Computed values

At the r²SCAN+rVV10 level, Cu3HgTe2 (C2/m) shows a bulk modulus B0 of 26 GPa.
At the r²SCAN+rVV10 level, the (001) surface of MgMoTeO6 (P21212) shows a surface formation energy of 0.27 J/m^2.
According to r²SCAN+D4, Cl2 Ho1 I1 (C2/m, #12) has a volumetric mass density of 4.34 g/cm³ and an E_compound − E_competing phases of 1 meV atom⁻¹.
At the DFT (r2SCAN) level, the (112) surface of La3Tb (I4/mmm) shows a work function of 3.19 eV.